DFT results

Q: What does r2SCAN give for a Hf2NbAl(0 1 0) slab [Cmcm, No. 63] (4.9 Å thin film)?
A: The mean nearest-neighbor separation is 2.782 angstrom, the distance between the top and bottom atomic planes of the slab is 3.168 angstrom and the minimum nearest-neighbour distance is 2.751 angstrom.